First-principles data

RPBE on r2SCAN geometries predicts that Re migration by the vacancy mechanism in IrO2 [P42/mnm] (on Ir's site, paired with a vacancy of Ir) (remark: the same calculation in r2SCAN missed its lab check; a lower path may be missing) has a Q at fixed vacancy concentration of 3.37 eV. optB86b-vdW on r2SCAN geometries predicts that Zr diffusing by the vacancy mechanism in rhodium monosilicide (RhSi) [#62] (replacing rhodium, paired with a rhodium vacancy, b the shortest and c the longest axis) (remark: the same calculation in r2SCAN missed its lab check; may not be converged with the cell's size; an upper bound) has a Q at fixed vacancy concentration of 2.18 eV. RPBE on r2SCAN geometries predicts that Ta diffusing by the vacancy mechanism in ScAl intermetallic [#221] (substitutional on the Al site, paired with V_Al) (remark: the same calculation in r2SCAN missed its lab check; the whole cell distorts, so it may depend on the cell's size; an upper bound) has a Q at fixed vacancy concentration of 2.67 eV. PBEsol on r2SCAN geometries predicts that W migration by the vacancy mechanism in MoP [P-6m2] (on Mo's site, paired with a vacancy of Mo) (remark: the same calculation in r2SCAN missed its lab check; a structure wasn't relaxed in its final electronic state) has a Q at fixed vacancy concentration of 4.38 eV. optB86b-vdW on r2SCAN geometries predicts that Cd diffusing by the vacancy mechanism in zirconium(III) nitride (ZrN) [#225] (substitutional on the Zr site, paired with V_Zr) (remark: the same calculation in r2SCAN missed its lab check) has a Q at fixed vacancy concentration of 3.98 eV. r²SCAN predicts that Be diffusing by the vacancy mechanism in divanadium nitride (V2N) [#162] (on the V sublattice, in a pair with one V vacancy) (remark: this method missed its lab check; a structure wasn't relaxed in its final electronic state) has a Q at fixed vacancy concentration of 2.13 eV. PBEsol on r2SCAN geometries predicts that Zr diffusing by the vacancy mechanism in dititanium nitride (Ti2N) [#136] (substitutional on the Ti site, paired with V_Ti) (remark: the same calculation in r2SCAN missed its lab check) has a Q at fixed vacancy concentration of 2.21 eV. optB86b-vdW on r2SCAN geometries predicts that In diffusing by the vacancy mechanism in pentatitanium trisilicide (Ti5Si3) [#193] (substitutional on the Ti site, paired with V_Ti) (remark: the same calculation in r2SCAN missed its lab check; an upper bound) has a Q at fixed vacancy concentration of 2.35 eV. r²SCAN predicts that Ir migration by the vacancy mechanism in TiSi2 [Fddd] (starting from Ir on Si's site and a vacancy of Si, whose lowest pair has Ir moved to Ti's site, axes a < b < c) (remark: this method missed its lab check) has a Q at fixed vacancy concentration of 0.03 eV. optB86b-vdW on r2SCAN geometries predicts that Ga diffusing by the vacancy mechanism in ditantalum carbide (Ta2C) [#164] (substitutional on the Ta site, paired with V_Ta) (remark: the same calculation in r2SCAN missed its lab check) has a Q at fixed vacancy concentration of 2.72 eV. r²SCAN gives vanadium diffusing by the vacancy mechanism in tantalum(III) nitride (TaN) [#189] (substitutional on the Ta site, paired with V_Ta) (remark: this method missed its lab check; may not be converged with the cell's size) a Q at fixed vacancy concentration of 3.94 eV. RPBE on r2SCAN geometries predicts that Li migration by the vacancy mechanism in ZrSi2 [Cmcm] (on Si's site, paired with a vacancy of Si, axes c < a < b) (remark: the same calculation in r2SCAN missed its lab check) has a Q at fixed vacancy concentration of 1.27 eV. PBEsol on r2SCAN geometries predicts that Cu diffusing by the vacancy mechanism in OsAl intermetallic [#221] (substitutional on the Al site, paired with V_Al) (remark: the same calculation in r2SCAN missed its lab check; an upper bound; a lower path may be missing) has a Q at fixed vacancy concentration of 3.09 eV. optB86b-vdW on r2SCAN geometries gives Al diffusing by the vacancy mechanism in trinickel silicide (Ni3Si) [#221] (substitutional on the Ni site, paired with V_Ni) (remark: the same calculation in r2SCAN missed its lab check; an upper bound) a Q at fixed vacancy concentration of 0.86 eV. r²SCAN gives Au migration by the vacancy mechanism in NbC [Fm-3m] (on Nb's site, paired with a vacancy of Nb) (remark: this method missed its lab check; an upper bound) a Q at fixed vacancy concentration of 2.28 eV. PBEsol on r2SCAN geometries predicts that K diffusing by the vacancy mechanism in moly disilicide (MoSi2) [#139] (substitutional on the Si site, paired with V_Si) (remark: the same calculation in r2SCAN missed its lab check; may not be converged with the cell's size) has a Q at fixed vacancy concentration of 0.29 eV.